PW6B95-D3(BJ)//ωB97X-D3(BJ) gives the gas-phase reaction Ru(C2H5)Cp(CO) + Si(NH2)(OSiH3)3 → RuH(NHSi(OSiH3)3)(C2H5)Cp(CO) (second reactant: a molecular model of an amino group on oxide; surface modeled: silicon oxynitride) (remark: not checked against measurements) an activation enthalpy at 298 K (from separated reactants, singlet path) of 63.8 kJ/mol.
r2SCAN-D4//ωB97X-D3(BJ) gives the gas-phase reaction Ta(CH3)3Cl2 + HI → Ta(CH3)3ClI + HCl (remark: the same calculation in ωB97M-V missed its lab check on activation energies) an activation enthalpy at 298 K (from separated reactants, singlet path) of 51.4 kJ/mol.
ωB97M-V//ωB97X-D3(BJ) predicts that the vapor-phase conversion of Ta(CH3O)5 and Si2H6 into TaH(CH3O)4 and CH3OSiH2SiH3 by exchange of ligands (remark: not checked against measurements; the saddle lies below the separated products) has an activation enthalpy at 298 K (from separated reactants, singlet path) of 25.3 kJ/mol.
CCSD(T)//ωB97X-D3(BJ) gives the insertion SiHCl3(g) + SiHCl(g) → SiH2ClSiCl3(g) (remark: the same calculation in ωB97M-V missed its lab check on activation energies) an activation enthalpy at 298 K (from separated reactants, singlet path) of 15.4 kJ/mol.
ωB97M-V//ωB97X-D3(BJ) gives the gas-phase silylation GaF3 + SiHCl3 → Ga(SiCl3)F2 + HF (remark: not checked against measurements) an activation enthalpy at 298 K (from separated reactants, singlet path) of 131.5 kJ/mol.
CCSD(T)//ωB97X-D3(BJ) predicts that the reaction of VOCl3 with SiHCl3 to form VO(SiCl3)Cl2 and HCl in the gas phase (remark: not checked against measurements; its basis overbinds saddles with such heavy atoms, so the barrier is probably too low) has an activation enthalpy at 298 K (from separated reactants, singlet path) of 169.7 kJ/mol.
ωB97M-V//ωB97X-D3(BJ) (ωB97X-V for some structures) gives the reaction of WOF4 with SiH2Cl2 to form WO(SiHCl2)F3 and HF in the gas phase (remark: not checked against measurements) an activation enthalpy at 298 K (from separated reactants, singlet path) of 206.5 kJ/mol.
PBE0-D3(BJ)//ωB97X-D3(BJ) predicts that the gas-phase abstraction Rh(EtCp)(cod) + H → Rh(cyclo[CH2CH2CHCHCH2CHCHCH])(EtCp) + H2 (cod: 1,5-cyclooctadiene) (remark: the same calculation in ωB97M-V missed its lab check on activation energies) has an activation enthalpy at 298 K (from separated reactants, doublet path) of -1.2 kJ/mol.
PBE0-D3(BJ)//ωB97X-D3(BJ) predicts that the gas-phase protolysis Si(CH3)3(N(CH3)2) + CH3C(O)OH → Si(CH3)2(N(CH3)2)(OC(CH3)(O)) + CH4 (remark: the same calculation in ωB97M-V missed its lab check on activation energies) has an activation enthalpy at 298 K (from separated reactants, singlet path) of 142.2 kJ/mol.
PBE0-D3(BJ)//ωB97X-D3(BJ) predicts that the gas-phase reaction SiHCl(CH3)2 + H2 → SiH2ClCH3 + CH4 (remark: the same calculation in ωB97M-V missed its lab check on activation energies) has an activation enthalpy at 298 K (from separated reactants, singlet path) of 260.5 kJ/mol.
ωB97M-V//ωB97X-D3(BJ) gives the gas-phase abstraction Rh(EtCp)(cod) + OH → Rh(cyclo[C(CH2CH2)CHCHCHCH])(cod) + H2O (cod: 1,5-cyclooctadiene) (remark: this method missed its lab check on activation energies) an activation enthalpy at 298 K (from separated reactants, doublet path) of 3.9 kJ/mol.
CCSD(T)//ωB97X-D3(BJ) predicts that the gas-phase protolysis AlH(CH3)2 + (CH3)3CNH2 → AlH((CH3)3CNH)(CH3) + CH4 (remark: the same calculation in ωB97M-V missed its lab check on activation energies) has an activation enthalpy at 298 K (from separated reactants, singlet path) of 13.7 kJ/mol.
PW6B95-D3(BJ)//ωB97X-D3(BJ) gives the reaction RuOF4 + HN(CH3)2 → RuO(N(CH3)2)F3 + HF in the gas phase (remark: the same calculation in ωB97M-V missed its lab check on activation energies) an activation enthalpy at 298 K (from separated reactants, singlet path) of -58.9 kJ/mol.
CCSD(T)//ωB97X-D3(BJ) predicts that the vapor-phase conversion of SnH3(CH3) and BH3 into SnH4 and BH2CH3 by exchange of ligands (remark: not checked against measurements; its basis overbinds saddles with such heavy atoms, so the barrier is probably too low) has an activation enthalpy at 298 K (from separated reactants, singlet path) of 38.9 kJ/mol.
PBE0-D3(BJ)//ωB97X-D3(BJ) gives the gas-phase reaction SiBr2(OH)2 + H2O → SiBr(OH)3 + HBr (remark: the same calculation in ωB97M-V missed its lab check on activation energies; part of the path wasn't followed, so the barrier may be higher) an activation enthalpy at 298 K (from separated reactants, singlet path) of 43.1 kJ/mol.
PW6B95-D3(BJ)//ωB97X-D3(BJ) gives the gas-phase protolysis W(NH2)3F3 + NH3 → W(NH2)4F2 + HF (remark: the same calculation in ωB97M-V missed its lab check on activation energies; the saddle lies below the separated products) an activation enthalpy at 298 K (from separated reactants, singlet path) of 83.4 kJ/mol.
ωB97M-V//ωB97X-D3(BJ) predicts that the gas-phase reaction MoH2Cp2 + Si(OCH3)(OSiH3)3 → MoH2(CH3O)Cp + Si(OSiH3)3(cyclo[CHCHCHCHCH]) (second reactant: a molecular model of a methoxy group; surface modeled: silica) (remark: not checked against measurements; the saddle lies below the separated products) has an activation enthalpy at 298 K (from separated reactants, singlet path) of 201.2 kJ/mol.
ωB97M-V//ωB97X-D3(BJ) gives the gas-phase reaction Hf(CH3O)(MeCp)2(CH3) + HOSiH2OSiH2OH → Hf(OSiH2OSiH2OH)(MeCp)2(CH3) + CH3OH (path: proton relay through the neighboring OH; second reactant: a molecular model of a pair of neighbouring silanols; surface modeled: silica) (remark: not checked against measurements; the direct proton transfer may be lower) an activation enthalpy at 298 K (from separated reactants, singlet path) of -10.7 kJ/mol.
PW6B95-D3(BJ)//ωB97X-D3(BJ) predicts that the gas-phase addition Mo((CH3)3CN)2Cl2 + NH3 → Mo((CH3)3CNH)((CH3)3CN)(NH2)Cl2 (remark: not checked against measurements) has an activation enthalpy at 298 K (from separated reactants, singlet path) of 82.8 kJ/mol.
PBE0-D3(BJ)//ωB97X-D3(BJ) gives the gas-phase abstraction Pt(CH3)2(cod) + Br → Pt(CH2)(CH3)(cod) + HBr (cod: 1,5-cyclooctadiene) (remark: the same calculation in ωB97M-V missed its lab check on activation energies; the saddle lies below the separated products) an activation enthalpy at 298 K (from separated reactants, doublet path) of -4.1 kJ/mol.
ωB97M-V//ωB97X-D3(BJ) gives Al(N(CH3)2)3(g) + O(g) → Al(CH3NCH2)(N(CH3)2)2(g) + OH(g) (remark: this method missed its lab check on activation energies; the saddle lies below the separated products) an activation enthalpy at 298 K (from separated reactants, triplet path) of -163.6 kJ/mol.
PBE0-D3(BJ)//ωB97X-D3(BJ) gives gas-phase protolytic ligand exchange between RhCl3 and HN(CH3)2 forming Rh(N(CH3)2)Cl2 and HCl (remark: the same calculation in ωB97M-V missed its lab check on activation energies; a ground state's spin is unsure) an activation enthalpy at 298 K (from separated reactants, singlet path) of -48.3 kJ/mol.
PW6B95-D3(BJ)//ωB97X-D3(BJ) gives the gas-phase reaction IrCl(CO)3 + HI → IrI(CO)3 + HCl (remark: the same calculation in ωB97M-V missed its lab check on activation energies) an activation enthalpy at 298 K (from separated reactants, singlet path) of 19.4 kJ/mol.
PBE0-D3(BJ)//ωB97X-D3(BJ) gives the gas-phase abstraction Al(CH3CH(CH3)O)(CH3)2 + H → Al(CH3C(CH3)O)(CH3)2 + H2 (remark: the same calculation in ωB97M-V missed its lab check on activation energies) an activation enthalpy at 298 K (from separated reactants, doublet path) of 1.6 kJ/mol.
PW6B95-D3(BJ)//ωB97X-D3(BJ) gives the abstraction Ga(CH3)3(g) + O(g) → Ga(CH2)(CH3)2(g) + OH(g) (remark: the same calculation in ωB97M-V missed its lab check on activation energies; the saddle lies below the separated products) an activation enthalpy at 298 K (from separated reactants, triplet path) of -60.6 kJ/mol.
ωB97M-V//ωB97X-D3(BJ) predicts that the gas-phase oxygen transfer Ir(Me-amd)(CO) + N2O → IrO(Me-amd)(CO) + N2 (Me-amd: N,N'-dimethylacetamidinate) (remark: this method missed its lab check on activation energies; strong spin-orbit coupling is left out; a far lower saddle may exist) has an activation enthalpy at 298 K (from separated reactants, triplet path) of 42.0 kJ/mol.
PBE0-D3(BJ)//ωB97X-D3(BJ) gives the gas-phase protolysis CrO2Cl2 + CH3OH → CrO2(CH3O)Cl + HCl (remark: the same calculation in ωB97M-V missed its lab check on activation energies) an activation enthalpy at 298 K (from separated reactants, singlet path) of 52.4 kJ/mol.
r2SCAN-D4//ωB97X-D3(BJ) predicts that the gas-phase protolysis Ta(NH2)2I3 + NH3 → Ta(NH2)3I2 + HI (remark: the same calculation in ωB97M-V missed its lab check on activation energies; the saddle lies below the separated products) has an activation enthalpy at 298 K (from separated reactants, singlet path) of 7.9 kJ/mol.
PBE0-D3(BJ)//ωB97X-D3(BJ) gives the gas-phase protolysis Rh(CH2CHCHCH2)Cp + CH3C(O)OH → Rh(CH2CHCHCH2)(CH3C(O)O) + CpH (remark: the same calculation in ωB97M-V missed its lab check on activation energies) an activation enthalpy at 298 K (from separated reactants, singlet path) of 106.7 kJ/mol.
r2SCAN-D4//ωB97X-D3(BJ) gives the gas-phase protolysis SiH3N(CH3)2 + (CH3)2NNH2 → SiH2(N(CH3)2)(NHN(CH3)2) + H2 (remark: the same calculation in ωB97M-V missed its lab check on activation energies) an activation enthalpy at 298 K (from separated reactants, singlet path) of 123.2 kJ/mol.
PW6B95-D3(BJ)//ωB97X-D3(BJ) gives the gas-phase reaction WO2(OH)Cl + H2O → WO2(OH)2 + HCl (remark: the same calculation in ωB97M-V missed its lab check on activation energies) an activation enthalpy at 298 K (from separated reactants, singlet path) of 40.3 kJ/mol.
PBE0-D3(BJ)//ωB97X-D3(BJ) predicts that the gas-phase reaction W(CH3O)2F4 + CH3OH → W(CH3O)3F3 + HF (remark: the same calculation in ωB97M-V missed its lab check on activation energies) has an activation enthalpy at 298 K (from separated reactants, singlet path) of 49.3 kJ/mol.